DFT results

Formula	Symmetry	System	Theory	Result
Gd2Os	I4/mmm	-	r2SCAN+rVV10	total magnetic moment per atom 0.00 μB/atom
Nb3Tc	P4/mmm, no. 123	-	DFT-r2SCAN	formation energy from the elements -0.22 eV/atom
LiCo2Ni5	P4/mmm	-	DFT-r2SCAN	largest local moment 2.02 μB; spontaneous magnetization 0.96 T; absolute value of the spin polarization at E_F 64 %; min(E_non-FM) − E_FM 34 meV per magnetic atom
Ti2VPd	Fm-3m, no. 225	(110)-oriented surface	DFT-r2SCAN	surface energy γ 1.98 J m⁻²
Zr3NbN4	Pm-3m, no. 221	-	DFT-r2SCAN	density 7.49 g/cm^3; signed distance to the hull of all other phases (positive above) 80 meV per atom; cohesive energy 7.05 eV/atom; density of states at the Fermi energy 0.39 per eV per atom
LuMoO4	P-1, no. 2	-	DFT-r2SCAN	mean atomic volume 13.0 Å³ per atom
Na5Hg2	Ibam, no. 72	(211)-oriented surface	DFT-r2SCAN	r2SCAN E_ads(N2, molecular) -0.07 eV
Ta3Pd3Te14	P2_1/m, no. 11	neutral point defect Vac_Te	r2SCAN+rVV10	net moment change per monovacancy (ΔM_vac) 0.00 μB